Computed values

Q: What does MACE-MPA-0 (machine-learned potential) give for intermetallic SrAgNiZn (space group R3m, rhombohedral)?
A: The formation enthalpy is -0.12 eV/atom.